LaN<sub>3</sub>V (space group P1) by DFT-r2SCAN => volume 12.9 Å³ per atom